Computed values

* Ni3Sn-type Ti₃In: LDA (remark: doubtful) density of states within about 0.2 eV of the Fermi level 0.875 states/eV per atom
* B₄N₃P (#156): PBE+D3(BJ) lattice constant a 2.546 Å, mean distance to the nearest neighbour 1.577 Å
* ordered CaHf₀.₅Zr₀.₅O₃ (#123): LDA volume 13.3 Å³ per atom
* FeB-type hafnium monosilicide: PBE density of states within about 0.4 eV of the Fermi level 0.272 states/eV per atom
* GeSiN₂O (#8), under biaxial strain of -2.25% in the (100) plane, other dimensions fixed: HSE06 calculated band gap 5.58 eV
* GaAl2InO6 (Cm): MACE-MPA-0 (machine-learned potential) volume 11.0 Å³ per atom
* NbSSe, sheet: PBE density of states within about 0.2 eV of the Fermi level 0.934 states/eV per atom
* GeSb₂Se₂Te₂, atomically thin sheet: PW91 (remark: doubtful: the gap is so narrow that the bands may be crossed or inverted) calculated smallest direct gap 0.323 eV
* PbSiO3 (R32): PBE (remark: doubtful) mean electronic relative permittivity 6.458, long-wavelength refractive index (mean over directions) 2.541 [measured: PbSiO3 (monoclinic): refractive index 1.961 (at 589 nm, single value)]
* Ga₇BP₈ (#6): PET-OMAD-S (machine-learned potential) volume 18.8 Å³ per atom
* La₂ScFeO₆ (#6): PBEsol volume 14.9 Å³ per atom
* Ga₂NP (#156): PET-OMat-S (machine-learned potential) volume 16.1 Å³ per atom
* tetragonal BTO (#99), -2% [100] uniaxial strain: r2SCAN density 5.983 g/cm³, mean distance to the nearest neighbour 2.074 Å, longest distance from O to its first shell of neighbours 2.002 Å, mean transverse strain 0.910 % [measured: unstrained BaTiO3 (perovskite, P4mm): density 6.02 g/cm³]
* CsBr2F (P4/mmm): GW (G0W0@PBE) calculated smallest direct gap 4.298 eV
* ordered AlSb₀.₅As₀.₅ (#115): PBE (remark: without LO-TO splitting) top optical phonon 348 cm⁻¹
* Sc₂Ge₂Te₅ (#164), ordered P3̄m1 structure with 14% unlike-atom pairs: LDA volume 27.0 Å³ per atom
* AuAg2Bi2 (Cmce), at 0.5 GPa: PBE density of states within about 0.2 eV of the Fermi level 0.427 states/eV per atom
* YScIn₂N₄ (#69), +3% [010] uniaxial strain: PBE volume 13.3 Å³ per atom
* ordered W₀.₅Mo₀.₅Se₀.₂₅Te₁.₇₅ (#156): LDA calculated band gap 0.53 eV
* HfCl4 (P2/c), +1% uniaxial strain along [100]: HSE06@PBE calculated smallest direct gap 5.478 eV
* ordered Ta₀.₅Nb₀.₅As₀.₅P₀.₅ (#44), +1% (100) biaxial strain: LDA (remark: doubtful: the k-mesh, or the interpolation on it, may be too coarse) density of states within about 0.2 eV of the Fermi level 0.148 states/eV per atom
* ordered Si₀.₅Ge₂.₅N₄ (#6), under biaxial strain of +3% in the (001) plane, other dimensions fixed: r2SCAN mean distance to the nearest neighbour 1.837 Å, shortest distance from Si to its first shell of neighbours 1.754 Å, longest distance from Si to its first shell of neighbours 1.827 Å
* Sn₅MgO₆ (#99): PBE+D3(BJ) hole mass (harmonic mean over directions) 1.408 m_e
* cubic tin monophosphide: PBE+D3(BJ) volume 20.9 Å³ per atom